DFT results

crystal  case  theory  remark  result
unsupported 6-cation-layer (100) slab cleaved from ferroelectric o-ZrO₂ (Pca21)  polar axis: c, adsorbed H₂O: 4 per face, cell area: 26 Å²  r²SCAN on r²SCAN+rVV10 geometries  not checked against measurements  total energy referenced to the bulk monoclinic (P21/c) crystal and isolated H₂O molecules at T = 0 K -204.7 meV per cation; E_rel of the parent crystal (reference: bulk monoclinic P21/c) 50.0 meV per cation
a free-standing (010) film of 6 cation layers cut from monoclinic (P21/c) Hf0.5Zr0.5O2  Hf and Zr in alternate planes, with 1 H2O taken up on each face per 27 Å² cell  one-shot HSE06 on r²SCAN+rVV10 orbitals and geometries  not checked against measurements  total energy referenced to the bulk monoclinic (P21/c) crystal and isolated H₂O molecules at T = 0 K 177.4 meV per cation
antipolar o-HfO₂ (100) film (Pbca, freestanding, 6 cation layers thick)  Miller indices referred to a 10.0 × 5.2 × 5.0 Å cell, 4 H₂O adsorbed per 26 Å² surface cell on each side  one-shot HSE06 on r²SCAN+rVV10 orbitals and geometries  not checked against measurements  total energy referenced to the bulk monoclinic (P21/c) crystal and isolated H₂O molecules at T = 0 K -114.9 meV per cation; E_rel of the parent crystal (reference: bulk monoclinic P21/c) 56.9 meV per cation